Task: estimate the HSE06 result for As substituting for Si at the Σ19 (331)[1-10] symmetric tilt grain boundary in diamond-cubic Si (charge 0, one solute atom per 0.97 nm²) (remark: not checked against measurements; a carrier is delocalized, so it depends on the cell's size).
Answer: energy change on moving the solute from a substitutional site in bulk Si to the most stable segregation site -0.24 eV